DFT results

- polar o-phase (Pca21) Hf$_{0.5}$Zr$_{0.5}$O$_{2}$ (111) layer between two grounded Rh (111) contacts, 6 cation planes thick, ordered alloy, fcc Rh strained to fit the film, abrupt single-domain model, polarization counted from cubic fluorite, with 1/2 O added and 1/2 H added for each outermost cation at its top interface, polarized away from the top interface: r2SCAN+rVV10 (remark: not checked against measurements; includes any change in the interface's reconstruction) energy change from the stoichiometric interface (relative to O2 and H2 at 0 K, uncorrected) -2.46 eV per OH added
- zero-bias junction of FE Hf$_{0.5}$Zr$_{0.5}$O$_{2}$(001) (Pca2_1) with O-terminated RuO$_{2}$(100) on both sides, 8 cation planes thick, ordered alloy, rutile RuO2 strained to fit the film, abrupt single-domain model, polarization counted from cubic fluorite, with 1/2 O added and 1/2 H added for each outermost cation at its top interface, polarized toward the top interface: PBEsol with a finer k-mesh on r2SCAN+rVV10 geometries (remark: not checked against measurements; an energy is sensitive to spin; the reference film became distorted at an interface; includes any change in the interface's reconstruction) energy change from the stoichiometric interface (relative to O2 and H2 at 0 K, uncorrected) -2.19 eV per OH added